DFT results

formula  symmetry  theory  result
full-Heusler AlTaFe2  -  HSE06  theoretical E_gap with SO coupling 1.57 eV
VAg2Cs4AsTe8  No. 2  HSE06  theoretical E_gap with SO coupling 0.98 eV
Zr25O30SeS19  No. 79  HSE06  theoretical E_gap with SO coupling 1.81 eV; theoretical density 5.84 g cm⁻³; formation energy ΔE_cp relative to the most competing phases 35 meV per atom
PdCd7Ag16Si8Se24S8  No. 8  HSEsol  theoretical E_gap with SO coupling 0.67 eV; theoretical density 5.43 g cm⁻³; formation energy ΔE_cp relative to the most competing phases 43 meV per atom
Tl23HgP12O42  No. 1  HSE06  theoretical E_gap with SO coupling 2.60 eV
HfGa18Lu17O53N  No. 156  HSE06  theoretical E_gap with SO coupling 3.46 eV
NaLi10Ca4NbSi4S20  C2  HSE06  theoretical E_gap with SO coupling 2.38 eV
Al16Ag16GeSe23S8  No. 3  r2SCANh  theoretical E_gap with SO coupling 1.28 eV; theoretical density 4.72 g cm⁻³; formation energy ΔE_cp relative to the most competing phases 40 meV per atom
Ti10Pb4Sr11O35  No. 79  HSE06  theoretical E_gap with SO coupling 2.91 eV
Ta15Ag2Li7O44  No. 146  r2SCANh  theoretical E_gap with SO coupling 1.53 eV; theoretical density 7.58 g cm⁻³; formation energy ΔE_cp relative to the most competing phases 80 meV per atom
Sn12Ge11TeO48  P2/m  B3LYP  theoretical E_gap with SO coupling 1.68 eV; theoretical density 6.47 g cm⁻³; formation energy ΔE_cp relative to the most competing phases 107 meV per atom
Cs4BeGa3Ti3O12(AsO4)  P21  HSE06  theoretical E_gap with SO coupling 5.59 eV; theoretical density 4.02 g cm⁻³; formation energy ΔE_cp relative to the most competing phases 15 meV per atom
Cd8GeSi3O16  No. 21  HSE06  theoretical E_gap with SO coupling 3.07 eV; theoretical density 6.08 g cm⁻³; formation energy ΔE_cp relative to the most competing phases 11 meV per atom
Mo8RuMg23O48  No. 146  HSE06  theoretical E_gap with SO coupling 1.95 eV; theoretical density 4.36 g cm⁻³; formation energy ΔE_cp relative to the most competing phases 71 meV per atom
Sn7Cs24Sb2Te23  No. 1  HSEsol  theoretical E_gap with SO coupling 0.50 eV; theoretical density 4.66 g cm⁻³; formation energy ΔE_cp relative to the most competing phases 27 meV per atom
Al8CuBi22YO48  No. 6  r2SCANh  theoretical E_gap with SO coupling 1.65 eV; theoretical density 8.06 g cm⁻³
MoMg4Li10N8  No. 119  HSEsol  theoretical E_gap with SO coupling 3.03 eV; theoretical density 2.66 g cm⁻³; formation energy ΔE_cp relative to the most competing phases 83 meV per atom
AlGa7Li5NaSb2Te12  No. 1  HSE06  theoretical E_gap with SO coupling 1.71 eV
Ca17AuMo5ReO36  P1  HSE06  theoretical E_gap with SO coupling 2.00 eV
OsTi15K16S40  No. 1  r2SCANh  theoretical E_gap with SO coupling 1.43 eV; theoretical density 2.69 g cm⁻³; formation energy ΔE_cp relative to the most competing phases 43 meV per atom
PbMg3Zn20O24  R3  HSE06  theoretical E_gap with SO coupling 2.07 eV; theoretical density 5.58 g cm⁻³; formation energy ΔE_cp relative to the most competing phases 39 meV per atom
Pt2BP7F24  No. 160  HSE06+D3  theoretical E_gap with SO coupling 4.08 eV; formation energy ΔE_cp relative to the most competing phases 69 meV per atom
AuV13Mo14O77  R3  HSE06  theoretical E_gap with SO coupling 2.34 eV
GaAl7N8  Cm  HSE06  theoretical E_gap with SO coupling 5.23 eV